tetragonal AgCo8 in I4/mmm, No. 139 by GGA-PBEsol → magnetic moment 1.42 μ_B/atom
monoclinic tungstic oxide in P21/c, No. 14, [010], [001] shear strain component = +1.5% by vdW-DF-cx → calculated band-gap energy 1.52 eV; vs experiment: unstrained WO3 (P21/c): band gap 2.6 eV (bulk)
Rh2In2Sn in P-3m1 by r2SCAN meta-GGA → average DOS within approximately ±0.2 eV of the Fermi level 0.410 states/eV per atom, isotropic shear modulus μ (Hill approximation) 55.11 GPa, aggregate Young's modulus Y (VRH) 145.6 GPa, elastic constant C11 205.9 GPa, elastic constant C12 103.0 GPa, elastic constant C13 95.14 GPa
trigonal TeAs2 in P-3m1, No. 164 by rev-vdW-DF2 → cell volume per atom 25.0 Å^3/atom
U4ReOsAl6 in P-3m1 by PBEsol+SOC → calculated band-gap energy 0.00 eV
monoclinic Zn4SeTe2S in Cm, No. 8, under uniaxial strain of +0.8% in the [001] direction by optB88-vdW → hole eff. mass (directional harmonic avg.) 0.257 m_e, strain-induced change in total energy 0.316 meV per atom, σ_uniaxial (tensile > 0) 0.508 GPa
ReSTe in F-43m, -1.5% uniaxial strain along [110] by GGA-PBEsol → strain-induced change in total energy 1.809 meV per atom, σ_uniaxial (tensile > 0) -1.808 GPa
triclinic Sb2S7 in P-1, No. 2, -3% equibiaxial strain in (001) by HSE06+D3(BJ) → calculated band-gap energy 1.83 eV
rhombohedral Ta3WS6 in R3, No. 146, under uniaxial strain of +2.4% in the [11-20] direction by r2SCAN meta-GGA → length of lattice vector c 18.17 Å, crystallographic density Dx 8.649 g/cm³, nearest-neighbor distance averaged over all atoms 2.418 Å, shortest S nearest-neighbour distance 2.386 Å, longest S–neighbour distance in the first coordination sphere 2.569 Å, ⟨ε⊥⟩ -1.012 %
Hf2TiVO8 in Pmmm by HSE06 hybrid DFT → magnetic moment 0.08 μ_B/atom
TlRuCrO6 in P312 by GGA-PBEsol (remark: doubtful) → cell volume per atom 11.7 Å^3/atom
β-MoGe2 in I4/mmm, +0.8% uniaxial strain along [110] by r2SCAN meta-GGA → calculated band-gap energy 0.00 eV; vs experiment: unstrained MoGe2 (phase not stated): band gap 0 eV (metallic, no gap)